DFT results

We ran optB88-vdW//rev-vdW-DF2 on the reaction NH3* → NH2* + H* on Mo(110) precovered with 1.7 (Cp) per nm² (1.75 nm² cell) (remark: the same calculation in rev-vdW-DF2 missed its lab check on clean surfaces' barriers; the clean surface's cell may differ in width) and found that its transition-state energy relative to that on the clean surface, both referenced to the gas phase is 0.18 eV.